Computed values

hP12-tungsten diboride by N12 -> electronic density of states near the Fermi level (within about 0.4 eV) 0.284 states/eV per atom
Cu3AsS4 in P-43m by mBEEF -> electronic density of states near the Fermi level (within about 0.4 eV) 0.351 states/eV per atom
Al$_{12}$MoW$_2$Ti in Pmm2, No. 25, neutral O$_{i}$, 32-atom supercell by LAK -> electronic density of states near the Fermi level (within about 0.4 eV) 0.277 states/eV per atom
CrMgO$_3$ in R$\bar{3}$, No. 148, Bi$_{Cr}$, 1 out of 8 by r2SCAN -> electronic density of states near the Fermi level (within about 0.4 eV) 0.241 states/eV per atom, spin polarisation in the vicinity of the Fermi level 100 %, net μ$_{spin}$ per cell 15 μB, max. atomic spin moment m$_s$ 2.317 μB
NbTi$_3$Ge$_5$Si$_3$ in P2, No. 3 by PBEsol -> electronic density of states near the Fermi level (within about 0.4 eV) 0.310 states/eV per atom
Bi$_2$Ni$_3$Se$_2$ in C2/m, No. 12 by AM05 -> electronic density of states near the Fermi level (within about 0.4 eV) 0.386 states/eV per atom
Al$_2$CoFe in I4$_1$/amd, No. 141, Ni$_{Fe}$, Ni doping level: 25% by PBEsol -> electronic density of states near the Fermi level (within about 0.4 eV) 0.662 states/eV per atom, spin polarisation in the vicinity of the Fermi level -9.77 %, net μ$_{spin}$ per cell 0.395 μB, max. atomic spin moment m$_s$ 0.215 μB
Al$_4$Ni$_2$CoIr in I4mm, No. 107, neutral V$_{Ni}$ (14-fold site), 32-atom supercell by HSE12s -> electronic density of states near the Fermi level (within about 0.4 eV) 0.173 states/eV per atom, spin polarisation in the vicinity of the Fermi level 17.87 %, net μ$_{spin}$ per cell 9.309 μB, max. atomic spin moment m$_s$ 1.689 μB
FeMn in P$\bar{6}$m2, No. 187, Mo$_{Fe}$, 1 out of 18 by BEEF-vdW -> electronic density of states near the Fermi level (within about 0.4 eV) 1.333 states/eV per atom
MnCoPt2Pd2Ni10 in I4/mmm by PBEsol -> electronic density of states near the Fermi level (within about 0.4 eV) 1.353 states/eV per atom, spin polarisation in the vicinity of the Fermi level -37.77 %, max. atomic spin moment m$_s$ 3.206 μB, ΔH$_{mix}$ relative to CoPtPdNi$_5$ (P4/mmm) and MnPtPdNi$_5$ (P4/mmm) -3.028 meV atom⁻¹
ZrHfC in P3m1, No. 156 by PBEsol -> electronic density of states near the Fermi level (within about 0.4 eV) 0.768 states/eV per atom
Sn$_4$InCu$_3$Sr$_2$ in P$\bar{4}$m2, No. 115, Li$_{Cu}$ (5-fold site), 1 out of 12 by r2SCAN -> electronic density of states near the Fermi level (within about 0.4 eV) 0.316 states/eV per atom
Ni$_6$PdCo in Cmmm, No. 65, Au$_{Ni}$ (site 3 of 3), 1 out of 24 by SOGGA -> electronic density of states near the Fermi level (within about 0.4 eV) 1.429 states/eV per atom, spin polarisation in the vicinity of the Fermi level -67.68 %, net μ$_{spin}$ per cell 23.17 μB, max. atomic spin moment m$_s$ 1.848 μB
AlRuTi$_6$C$_4$ in P$\bar{6}$m2, No. 187, neutral V$_{Ti}$ (site 3 of 3), 48-atom supercell by r²SCAN+rVV10 -> electronic density of states near the Fermi level (within about 0.4 eV) 0.387 states/eV per atom
ordered Sn$_{0.6}$Ge$_{0.4}$Se$_2$ in P$\bar{3}$m1, No. 164 by HISS -> electronic density of states near the Fermi level (within about 0.4 eV) 0.140 states/eV per atom
GaPtCa in P$\bar{6}$m2, No. 187 by HSEsol -> electronic density of states near the Fermi level (within about 0.4 eV) 0.458 states/eV per atom
WCr4Al in F-43m, neutral W vacancy, 24-atom cell by HSE06 -> electronic density of states near the Fermi level (within about 0.4 eV) 0.524 states/eV per atom
BaMg3Ga2 in C2/m by MS1 -> electronic density of states near the Fermi level (within about 0.4 eV) 0.459 states/eV per atom
Co$_2$Ta in Fd$\bar{3}$m, No. 227, Cr$_{Co}$, 1 out of 16 by HSE06 -> electronic density of states near the Fermi level (within about 0.4 eV) 0.543 states/eV per atom, spin polarisation in the vicinity of the Fermi level 31.90 %
AlB2-type vanadium diboride, S$_{B}$, 1 out of 16 by WC -> electronic density of states near the Fermi level (within about 0.4 eV) 0.548 states/eV per atom
Y8BiTe4Se3 in R-3m by r2SCAN -> electronic density of states near the Fermi level (within about 0.4 eV) 0.452 states/eV per atom
Ni$_3$PtFe$_4$ in P4/mmm, No. 123, Mn$_{Ni}$ (site 1 of 3), 1 out of 12 by r²SCAN+rVV10 -> electronic density of states near the Fermi level (within about 0.4 eV) 0.633 states/eV per atom, spin polarisation in the vicinity of the Fermi level -56.01 %, net μ$_{spin}$ per cell 59.18 μB, max. atomic spin moment m$_s$ 3.574 μB
AuScMg in P$\bar{6}$2m, No. 189, Pt$_{Au}$ (next to 3 Mg and 6 Sc), 1 out of 9 by r²SCAN-L -> electronic density of states near the Fermi level (within about 0.4 eV) 0.819 states/eV per atom
GeSi$_3$C$_3$Sn in P1, No. 1, neutral V$_{C}$ (site 1 of 6), 32-atom supercell by optB86b-vdW -> electronic density of states near the Fermi level (within about 0.4 eV) 0.159 states/eV per atom